| crystal | space group | system | method | result |
|---|---|---|---|---|
| Cs2PoI6 | I4/m | +4.5% biaxial strain in the (001) plane, other dimensions held | PET-MAD-S 1.6 (machine-learned potential) | E(ε) − E(0) 11.92 meV per atom; average in-plane stress (tensile positive) 0.738 GPa |
| beta-GaN | - | +1.5% strain applied along the [111] axis | PET-OMat-S (machine-learned potential) | E(ε) − E(0) 2.608 meV per atom; uniaxial stress σ (positive in tension) 4.883 GPa |
| ScAlPAs | R3m | +1% biaxial strain in the (11-20) plane, other dimensions held | LDA | E(ε) − E(0) 2.399 meV per atom; average in-plane stress (tensile positive) 1.606 GPa |
| C | Fd-3m | +1.2% uniaxial strain along [111] | LCBOP (force field) | E(ε) − E(0) 2.966 meV per atom; uniaxial stress σ (positive in tension) 13.92 GPa |
| rhombohedral HgZn4Te5 | R3m | -1.5% strain applied along the [1-100] axis | PBEsol | E(ε) − E(0) 1.179 meV per atom; uniaxial stress σ (positive in tension) -0.856 GPa |
| AuGaTe2 | I-42d | +3.6% uniaxial strain along [110] | HSE06 | E(ε) − E(0) 6.536 meV per atom; uniaxial stress σ (positive in tension) 1.926 GPa |
| PdNiO2 | R-3m | +1% biaxial strain in the (0001) plane, other dimensions held | MACE-MPA-0 (machine-learned potential) | E(ε) − E(0) 1.452 meV per atom; average in-plane stress (tensile positive) 2.061 GPa |
| orthorhombic GeSi5 | Imm2 | -2.25% strain applied along the [010] axis | r2SCAN | E(ε) − E(0) 5.734 meV per atom; uniaxial stress σ (positive in tension) -3.997 GPa |
| zinc-blende MgSe | F-43m | +3% biaxial strain in the (110) plane | r2SCAN | E(ε) − E(0) 12.50 meV per atom; average in-plane stress (tensile positive) 2.556 GPa |
| rhombohedral SnBi2Se2Te2 | R3m | biaxially strained by +1.6% in the (0001) plane | GFN1-xTB (tight binding) | E(ε) − E(0) 2.616 meV per atom; average in-plane stress (tensile positive) 0.978 GPa |
| trigonal VWCN | P3m1 | +0.8% strain applied along the [11-20] axis | PET-OMat-S (machine-learned potential) | E(ε) − E(0) 1.080 meV per atom; uniaxial stress σ (positive in tension) 4.479 GPa |
| Sr2MgSb2 | Cmc21 | -2.4% uniaxial strain along [001] | r2SCAN+SOC | E(ε) − E(0) 1.672 meV per atom; uniaxial stress σ (positive in tension) -0.631 GPa |